DFT results

r2SCAN predicts that VBiO5 [C2/c] has a computed energy gap of 1.3 eV. r2SCAN predicts that monoclinic Ag₃AlGa₂O₆ (silver aluminum gallium oxide) [C2/m] has a computed energy gap of 1.4 eV. r2SCAN predicts that tetragonal Ca₂AgSn intermetallic [P4/mmm] has a computed energy gap of 0.0 eV. HSE06 gives monoclinic Ti₆LiZn₂Sn₃ intermetallic [C2/m] a computed energy gap of 0.0 eV. RS-DDH predicts that rhombohedral Sr₂AuO₂Br [R3̄m] (at the lattice parameters of Ba₂AuO₂Br) has a computed energy gap of 4.8 eV. PBEsol gives triclinic ZnCdAl₃GaO₈ [P1̄] a computed energy gap of 2.0 eV. PBEsol predicts that tetragonal MgGaP (magnesium gallium phosphide) [P4/nmm] has a computed energy gap of 0.0 eV. DD-r²SCANH+SOC gives triclinic Cd₄Al₃GaAs₄O₄ [P1] (at the lattice parameters of Mg₄Al₃GaAs₄O₄) a computed energy gap of 1.6 eV.